Calculations on one H2O molecule in a-La₂Si₂O₇ with r2SCAN+rVV10 (remark: not checked against measurements; a learned potential made the glass; for the intact gas, which may also react with the glass; in some cells what the saddle joins is unconfirmed, or the barrier is only a lower bound for its path, or a lower path may be missing, or counted from a lower form of the glass, or a lower site may be missing, or the energy may include a settling of the glass) yield an overall diffusion barrier along the optimal minimum-energy path (MEP) through the glass, referenced to the lowest-energy site (5-cell median) of 1.87 eV and a ZPE-corrected diffusion barrier (highest point on the lowest-barrier path through the glass, relative to the most stable site, median of 5 cells) of 1.86 eV.